Calculated properties

We ran PBE on CdLiPO4 (I-4) ((110) in-plane biaxial strain of +1.6%) and found that its lowest optical-branch frequency at the BZ center (negative for an imaginary mode) is 130.7 cm-1, its mean clamped-ion dielectric constant is 2.766 and its n_∞ (orientational average) is 1.663. We ran PET-OMat-S (machine-learned potential) on Fe3CoB4 (iron cobalt boride) (Pm) (uniaxial strain ε = +1% along [001]) and found that its E(ε) − E(0) is 0.613 meV per atom and its axial stress under uniaxial loading (tensile positive) is 2.501 GPa. When Pb2HfTiO6 (lead hafnium titanium oxide) (Fm-3m) ((001) in-plane biaxial strain of +1%) is calculated with r²SCAN, the directional harmonic mean hole mass ⟨1/m_h*⟩⁻¹ is 0.464 mₑ, the E(ε) − E(0) is 2.675 meV per atom and the direction-averaged in-plane stress σ_ip (positive for tension) is 3.510 GPa. We ran PBE on CdSnSSe (P4/mmm) (at 2 GPa) and found that its volume change is -3.171 %. We ran PET-OMAD-S+D3(BJ) (machine-learned potential) on YInAl2O6 (R32) (-1% biaxial strain in the (0001) plane) and found that its atomic volume is 9.7 A^3/atom. We ran LDA on In3Ga3As5Sb (Cm) (+0.75% uniaxial strain along [010]) and found that its E(ε) − E(0) is 0.419 meV per atom and its axial stress under uniaxial loading (tensile positive) is 0.667 GPa. We ran PBEsol on Ac2ZnSn intermetallic (Fm-3m) ((001) in-plane biaxial strain of +0.5%) and found that its electronic density of states near the Fermi level (within about 0.2 eV) is 0.881 states/eV per atom, its mean Fermi velocity ⟨v_F⟩ is 3.711 10⁵ m/s, its E(ε) − E(0) is 0.251 meV per atom and its direction-averaged in-plane stress σ_ip (positive for tension) is 0.238 GPa. When 2H-CuInO2 (P63/mmc) is calculated with PBE, the theoretical minimum direct band gap is 0.638 eV. When GaAlN2 (P3m1) (P3m1 order with 12% unlike pairs) is calculated with PBEsol+D3, the theoretical energy band gap is 2.34 eV. When MgSnO2 (magnesium tin oxide) (P4/nmm) is calculated with PBE0@PBE, the theoretical minimum direct band gap is 3.539 eV. When CoZnO2 (cobalt zinc oxide) (P-6m2) is calculated with rigid-ion Morse (force field) (remark: doubtful: it relaxed to a cell whose proportions differ from the given one's by over 8%), the elastic stiffness c44 is 91.93 GPa, the Poisson's ratio ν_H in the Hill approximation is 0.357, the speed of sound (longitudinal, polycrystalline) is 5.901 km s⁻¹, the transverse elastic wave velocity in the polycrystal is 2.785 km s⁻¹ and the Debye temperature from elastic constants is 419.9 K. We ran PBE on FeNiB (iron nickel boride) (Fmmm) (uniaxial strain ε = +1.5% along [001]) and found that its electronic density of states near the Fermi level (within about 0.2 eV) is 0.781 states/eV per atom, its electron spin polarization in an energy window around E_F is -10.41 % and its maximum local spin moment is 1.741 Bohr magnetons. When Cd4Al6O12S (I-43m) is calculated with PBE (remark: doubtful), the directional harmonic mean hole mass ⟨1/m_h*⟩⁻¹ is 5.138 mₑ. When spinel MoNa2O4 (uniaxial strain ε = +0.5% along [001]) is calculated with rev-vdW-DF2 (remark: doubtful), the conduction-band effective mass is 4.45 mₑ. When Hf2SnSiO8 (Cmm2) is calculated with PBEsol, the theoretical minimum direct band gap is 2.888 eV. We ran PBE+D3(BJ) on SnGeSSe3 (Pm) and found that its heat of formation is -0.29 eV/atom.